SevenNet-l3i5 (machine-learned potential) run on Ba3MgAg2 (P4/mmm) finished: Hill shear modulus = 10.42 GPa, Hill-averaged Young's modulus = 26.73 GPa, elastic stiffness c11 = 37.66 GPa, elastic stiffness c12 = 11.31 GPa, elastic stiffness c13 = 14.06 GPa, elastic stiffness c33 = 30.31 GPa
SevenNet-l3i5 (machine-learned potential) run on ordered LaIn0.5Ga0.5O3 (C2/m) finished: Hill shear modulus = 53.53 GPa, Hill-averaged Young's modulus = 143.1 GPa, maximum zone-centre phonon frequency ω_max of the modelled cell = 628.3 cm⁻¹, Voigt-Reuss-Hill Poisson ratio ν_VRH = 0.337, longitudinal sound velocity vl (polycrystalline) = 5.590 km/s, transverse elastic wave velocity in the polycrystal = 2.775 km/s